First-principles data

Calculations on ZnCuCoLa2 [P2_1/m, No. 11] with DFT (r2SCAN) yield a ħω_p of 2.76 eV, an RMS Fermi velocity of 3.05 ×10⁵ m/s, a resistivity–mean free path product (ρλ) of 21.1 ×10⁻¹⁶ Ω m², a plasma frequency along the direction where it is lowest of 2.13 eV, a ħω_p (max) of 3.22 eV and a ρλ product along the best axis of 16.2 ×10⁻¹⁶ Ω m².

Calculations on CoCu2F6 [Cc, No. 9] with r2SCAN+U yield a stiffness matrix element C46 of 4.8 GPa.

Calculations on Ca3La3B5O15 [P6_3mc, No. 186] with DFT (r2SCAN) yield a B/G of 1.99, a longitudinal sound velocity of 6.70 km s⁻¹, a transverse speed of sound of 3.67 km s⁻¹, an average sound velocity of 4.10 km s⁻¹, a Debye temperature TD of 536 K and a minimum phonon thermal conductivity of 1.5 W/m·K.

Calculations on C12H5N5O2S6 [P-1, No. 2] with r2SCAN+rVV10 yield a per-atom electron population of the occupied C(2p) states of 2.5, a C 2p-band center vs. VBM (occupied states) of -6.38 eV, a per-atom electron population of the occupied H(1s) states of 0.6, a H 1s-band center vs. VBM (occupied states) of -7.77 eV, a per-atom electron population of the occupied O(2p) states of 4.4 and an O 2p-band center vs. VBM (occupied states) of -4.87 eV.